Simulation summary

Formula, Case, Functional, Remark, Result
LiYF4 (112) (scheelite structure)–Au (111) interface, -, r²SCAN+rVV10, -, interface distance d_int 2.52 Å
Pt-terminated PtCoO2 (0001) (delafossite structure)–Ir (111) interface, -, r²SCAN+rVV10, -, work of interfacial separation per unit area 5.60 J/m²; work of adhesion (capped at twice the metal surface energy) 5.60 J/m²; interface distance d_int 2.32 Å
"interfacial germanium impurity on silicon lattice sites, NiSi(001) on Si(001)", 1.12×10¹⁴ per cm², DFT (r2SCAN), the contact is strongly strained; an idealized interface; this method failed its lab check, "relative energy E_rel on an interior Si lattice site (main interface site taken as zero) 0.06 eV; substitutional impurity energy in the seventh atomic plane of silicon, referenced to the principal interface site 0.05 eV; site energy when replacing a host atom in the third silicon atomic layer, with the main interface site taken as zero 0.02 eV; substitutional impurity energy in the second atomic plane of silicon, referenced to the principal interface site 0.00 eV; energy change on moving the impurity from the main interface site to a substitutional site in the first silicon atomic layer 0.00 eV; energy at the Si site in bulk NiSi relative to the main interface site 0.49 eV"
amorphous SiO2/largely crystalline HfO2 with an oxide layer of 75% Ga and 25% Tl, -, DFT (r2SCAN), a learned potential made the glass, ΔVt -0.435 V; increase in stack thickness 2.247 Å; energy per cation relative to the crystalline oxide -0.034 eV
KI (110) [Fm-3m] on a CuInSe2 (110) [I-42d] substrate, -, r²SCAN+rVV10, -, interface separation energy 0.27 J/m²; shortest interfacial contact distance 2.96 Å; interfacial dipole shift -1.29 eV
"Zr5Si3 on Si(110), with segregated F", -, r²SCAN with HSE06 band edges, this method failed its lab check, n-type Schottky barrier 0.58 eV; p-type Schottky barrier 0.54 eV
Ti3AlC2 (0001) [P63/mmc] on a LaAlO3 (0001) [R-3c] substrate, -, r²SCAN+rVV10, this method failed a lab check: work of separation, interface separation energy 1.91 J/m²
BN (110) [F-43m] covered by Ba3GeO (010) [Pnma], -, r²SCAN+rVV10 with HSE06 band edges, -, valence band lineup (Ba3GeO measured from BN) 3.73 eV; conduction band lineup (Ba3GeO measured from BN) -1.48 eV
monolayer HfNI stacked on monolayer In2Se3-tet, -, HSE06 with r²SCAN's spin-orbit shift, -, calculated energy gap of In2Se3-tet 1.504 eV; calculated energy gap of HfNI 1.367 eV
"KTa0.5Nb0.5O3/La0.5Bi0.5GaO3 heterojunction, coherently strained to (001)-oriented La0.5Bi0.5GaO3", -, a dielectric-dependent hybrid with spin–orbit coupling, this method failed a lab check: barrier for electrons, conduction band lineup (La0.5Bi0.5GaO3 measured from KTa0.5Nb0.5O3) 1.458 eV
PdGe contact on SiGe (100), -, DFT (r2SCAN), -, areal energy density of the interface 0.94 J/m²
Fm-3m Pd(111) on P63/mmc WSe2(0001), -, r²SCAN+rVV10, -, shortest interfacial contact distance 2.52 Å; interfacial dipole shift 0.66 eV